Q: What does r2SCAN on HSE06 geometries give for a defect pair of an interstitial Fe atom and In on a lattice site in diamond cubic Si (space group Fd3̄m, no. 227) (charge 0, spin 3/2, about C2v symmetry, nucleus: Si with 4 Si at 2.35 to 2.36 Å, 5.95 Å from the atom with the most spin, mean of 2 alike)?
A: The net spin on the atom (in its Voronoi cell) is 0.017 electrons.